Simulation summary

Within r²SCAN, the (010) surface of Sr3Au4Al2 (C2/m) (4.6 Å film) is found to have an average nearest-neighbor distance ⟨dNN⟩ of 2.704 Å, a slab thickness between the outermost nuclei of 3.030 Å and a shortest interatomic distance d_min of 2.499 Å.

Within GGA-PBEsol, a film with its surfaces parallel to the (110) planes of W₃GeSi₅ (roughly 9 Å in thickness, outermost Ge sites occupied by Pt) is found to have an average nearest-neighbor distance ⟨dNN⟩ of 2.537 Å, a thickness excluding van der Waals radii of 7.453 Å and a nearest-neighbor distance between a substituted site and the rest of the film of 2.607 Å.

Within r²SCAN, TaNi₄Al₅(110) surface (P4/mmm) (film thickness 6.0 Å) is found to have an average nearest-neighbor distance ⟨dNN⟩ of 2.468 Å, a slab thickness between the outermost nuclei of 4.228 Å and a shortest interatomic distance d_min of 2.378 Å.

The (010) surface of SrPb4Se5 (Immm) (12.2 Å film) was studied in r²SCAN, where its average nearest-neighbor distance ⟨dNN⟩ equals 2.896 Å, its slab thickness between the outermost nuclei equals 9.274 Å and its shortest interatomic distance d_min equals 2.846 Å.